First-principles data

Formula & Space group & System & Method & N$_{unpaired}$ (q = +1) & N$_{unpaired}$ (q = 0) & N$_{unpaired}$ (q = -1) \\
\hline
In$_{2}$CaP$_{2}$ & #194 & S dopant on a P site (S$_\text{P}$) & r²SCAN with HSE06 band edges & 0.00 & 1 & 0.00 \\